Calculated properties

Q: What does r²SCAN give for a neutral missing N atom (site 1 of 4) in ZrHf7N8 [P-1, No. 2] (supercell size: 32 atoms)?
A: The mean outward shift of the defect site's first shell of neighbours is 0.013 Å and the largest shift of a host atom is 0.050 Å.

Task: estimate the r²SCAN result for a neutral Pt-on-Rh antisite in Rh4Pt [I4/m] (30-atom cell).
Answer: mean outward shift of the defect site's first shell of neighbours 0.017 Å and largest shift of a host atom 0.021 Å

Task: estimate the r²SCAN result for a neutral missing Zn atom in ZnNi2IrSc4 [R-3m, No. 166] (supercell size: 32 atoms).
Answer: mean outward shift of the defect site's first shell of neighbours -0.072 Å and largest shift of a host atom 0.087 Å

Task: estimate the HSE06 result for a neutral missing O atom (site 4 of 8) in Zn7MgO8 [R3m, No. 160] (supercell size: 48 atoms).
Answer: mean outward shift of the defect site's first shell of neighbours -0.163 Å and largest shift of a host atom 0.231 Å

Task: estimate the r²SCAN result for a neutral C vacancy (5-fold site) in CsNaC2 [Pbcm] (32-atom cell) (remark: doubtful: a label or description may not fit the structure that was computed).
Answer: mean outward shift of the defect site's first shell of neighbours -0.374 Å and largest shift of a host atom 0.382 Å

Q: What does r²SCAN give for a neutral missing In atom in InAgNi4 [F-43m, No. 216] (supercell size: 24 atoms) (remark: not the ground state; doubtful)?
A: The mean outward shift of the defect site's first shell of neighbours is -0.033 Å and the largest shift of a host atom is 0.218 Å.

Task: estimate the r²SCAN result for a neutral missing Sb atom (site 4 of 4) in Al6NAsSb4 [C2, No. 5] (supercell size: 36 atoms).
Answer: mean outward shift of the defect site's first shell of neighbours 0.215 Å and largest shift of a host atom 0.948 Å

Task: estimate the r²SCAN result for a neutral Ga-on-S antisite defect (site 1 of 2) in GaY4AsS2 [P2/m, No. 10] (supercell size: 32 atoms).
Answer: mean outward shift of the defect site's first shell of neighbours 0.046 Å and largest shift of a host atom 0.101 Å

Task: estimate the PBEsol result for a neutral missing Ga atom in Ga2Zn2Ca2Ba [R-3m, No. 166] (supercell size: 28 atoms).
Answer: mean outward shift of the defect site's first shell of neighbours 0.268 Å and largest shift of a host atom 0.323 Å

Q: What does r²SCAN give for a neutral Sn-on-Ti antisite defect in SnZnNbTi [Pmmm, No. 47] (supercell size: 32 atoms)?
A: The mean outward shift of the defect site's first shell of neighbours is 0.039 Å and the largest shift of a host atom is 0.101 Å.

Q: What does r²SCAN give for a neutral Sb vacancy in Sc4GaC2Sb [P-6m2] (32-atom cell)?
A: The mean outward shift of the defect site's first shell of neighbours is 0.008 Å and the largest shift of a host atom is 0.215 Å.

Task: estimate the r²SCAN result for a neutral missing Y atom (next to 3 Se and 3 Te) in Y8PTe4Se3 [R-3m, No. 166] (supercell size: 32 atoms).
Answer: mean outward shift of the defect site's first shell of neighbours -0.018 Å and largest shift of a host atom 0.116 Å

Q: What does r²SCAN give for a neutral Al-on-Sb antisite defect (site 1 of 2) in Al2PSb [R3m, No. 160] (supercell size: 72 atoms)?
A: The mean outward shift of the defect site's first shell of neighbours is -0.083 Å and the largest shift of a host atom is 0.180 Å.

Task: estimate the r²SCAN result for a neutral Bi-on-As antisite defect in BiHgAs [P3m1, No. 156] (supercell size: 27 atoms).
Answer: mean outward shift of the defect site's first shell of neighbours 0.146 Å and largest shift of a host atom 0.408 Å

Task: estimate the r²SCAN result for a neutral Al-on-P antisite defect in Al3Ga3N4P2 [P-4m2, No. 115] (supercell size: 48 atoms).
Answer: mean outward shift of the defect site's first shell of neighbours 0.128 Å and largest shift of a host atom 0.227 Å

Task: estimate the r²SCAN result for a neutral missing I atom in cesium platinum iodide [Fm-3m, No. 225] (supercell size: 36 atoms).
Answer: mean outward shift of the defect site's first shell of neighbours 0.084 Å and largest shift of a host atom 0.196 Å

Task: estimate the r²SCAN result for a neutral La-on-Rh antisite defect in RhLaPF [P4/nmm, No. 129] (supercell size: 32 atoms).
Answer: mean outward shift of the defect site's first shell of neighbours 0.324 Å and largest shift of a host atom 0.338 Å

Q: What does r²SCAN give for a neutral missing Sr atom (next to 1 S and 5 Se) in Sr4SSe3 [P2/c, No. 13] (supercell size: 32 atoms)?
A: The mean outward shift of the defect site's first shell of neighbours is 0.074 Å and the largest shift of a host atom is 0.173 Å.

Task: estimate the r2SCAN+D3(BJ) result for a neutral In vacancy in YInSe3 [P3m1] (35-atom cell).
Answer: mean outward shift of the defect site's first shell of neighbours -0.191 Å and largest shift of a host atom 0.259 Å

Q: What does HSE06 give for a neutral missing Ge atom (site 2 of 2) in LuGe2TaO8 [I-4, No. 82] (supercell size: 24 atoms)?
A: The mean outward shift of the defect site's first shell of neighbours is 0.170 Å and the largest shift of a host atom is 0.196 Å.

Task: estimate the r²SCAN result for a neutral missing Sc atom (8-fold site) in Cu3NiSc4 [P4/mmm, No. 123] (supercell size: 32 atoms).
Answer: mean outward shift of the defect site's first shell of neighbours 0.128 Å and largest shift of a host atom 0.334 Å

Task: estimate the r²SCAN result for a neutral missing Zn atom (site 5 of 5) in Zn7PdCa2 [P-4m2, No. 115] (supercell size: 30 atoms).
Answer: mean outward shift of the defect site's first shell of neighbours -0.173 Å and largest shift of a host atom 0.388 Å

Q: What does r²SCAN give for a neutral missing Ba atom in Al2Ag2Ba [I4/mmm, No. 139] (supercell size: 25 atoms)?
A: The mean outward shift of the defect site's first shell of neighbours is -0.009 Å and the largest shift of a host atom is 0.052 Å.

Q: What does r²SCAN give for a neutral Ga-on-P antisite defect (site 1 of 3) in AlGaPSb [P3m1, No. 156] (supercell size: 48 atoms)?
A: The mean outward shift of the defect site's first shell of neighbours is 0.021 Å and the largest shift of a host atom is 0.075 Å.